orthorhombic GePt, (001)-plane biaxial strain: +1.6%, cell clamped out of plane by PBEsol → average DOS within approximately ±0.2 eV of the Fermi level 0.250 states/eV per atom, strain energy per atom 8.972 meV atom⁻¹, mean in-plane stress (negative in compression) 5.541 GPa
CCrNbSi (P4/mmm) by LDA (VWN) → average DOS within approximately ±0.2 eV of the Fermi level 0.666 states/eV per atom, ⟨vF⟩ 3.186 10⁵ m/s, spin polarization near the Fermi level 9.86 %, maximum spin magnetic moment on a single atom 1.464 Bohr magnetons